DFT results

amorphous InGaZnO4, H atom (neighbours Ga at 1.66 Å (which has 3 O), Zn at 1.86 Å (3 O); nearest O at 2.74 and 2.77 Å) at an O vacancy holding one H (charge +1; as H on metal; the missing O was bonded to 1 In, 1 Ga and 1 Zn; nearest metals Ga at 2.0 Å, Zn at 2.0 Å, In at 2.5 Å, Zn at 3.2 Å and In at 3.4 Å); r²SCAN (remark: such values missed their lab check, which had only other elements; a learned potential made the glass); NQCC C_Q for ²H 0.050 MHz; asymmetry η_Q of the quadrupole coupling tensor 0.52